{"formula": "MgZnO2", "sg": "P-6m2", "case": "+2.4% uniaxial strain along [1-100]", "xc": "DFT-PBEsol", "energy relative to the unstrained structure [meV atom⁻¹]": 1.867, "stress along the uniaxial loading direction (positive for tension) [GPa]": 2.393}
{"formula": "Ta4NiIr7", "sg": "C2/m, monoclinic", "case": "biaxial ε∥ = -2%, (001) plane", "xc": "PET-OMat-S (machine-learned potential)", "energy relative to the unstrained structure [meV atom⁻¹]": 19.89, "avg. in-plane stress (+ = tension) [GPa]": -10.68}
{"formula": "titanium dioxide (TiO2)", "sg": "Pna21, orthorhombic", "case": "uniaxially strained by -2% along [010]", "xc": "DFT-PBEsol", "energy relative to the unstrained structure [meV atom⁻¹]": 1.042, "stress along the uniaxial loading direction (positive for tension) [GPa]": -0.676}
{"formula": "MgCdZn2S4", "sg": "P-42m, tetragonal", "case": "biaxial ε∥ = -2%, (001) plane", "xc": "mBEEF", "energy relative to the unstrained structure [meV atom⁻¹]": 7.215, "avg. in-plane stress (+ = tension) [GPa]": -2.023}
{"formula": "AlB2N3", "sg": "P3m1, trigonal", "case": "uniaxially strained by +0.5% along [11-20]", "xc": "PET-OMAD-S (machine-learned potential)", "energy relative to the unstrained structure [meV atom⁻¹]": 0.294, "stress along the uniaxial loading direction (positive for tension) [GPa]": 2.480}
{"formula": "AuAsO2", "sg": "P21/m, monoclinic", "case": "+1.6% equibiaxial strain in (001), other strain components zero", "xc": "SevenNet-l3i5 (machine-learned potential)", "remark": "doubtful: it relaxed to a cell whose proportions differ from the given one's by over 8%", "energy relative to the unstrained structure [meV atom⁻¹]": 2.081, "avg. in-plane stress (+ = tension) [GPa]": 1.196}
{"formula": "fluorite-type cobalt disilicide", "sg": "Fm-3m, cubic", "case": "biaxial ε∥ = +1%, (001) plane", "xc": "GFN1-xTB (tight binding)", "energy relative to the unstrained structure [meV atom⁻¹]": 1.424, "avg. in-plane stress (+ = tension) [GPa]": 1.615}
{"formula": "Hg2GeSiAs4", "sg": "I-4, tetragonal", "case": "uniaxially strained by +1% along [001]", "xc": "SOGGA", "energy relative to the unstrained structure [meV atom⁻¹]": 0.352, "stress along the uniaxial loading direction (positive for tension) [GPa]": 0.492}